Simulation summary

| Formula | Space group | Method | Calculated smallest valence-to-conduction band gap at the same k-point [eV] |
|---|---|---|---|
| monoclinic Y4N2O3 | C2/m | DD-RSH-CAM | 3.969 |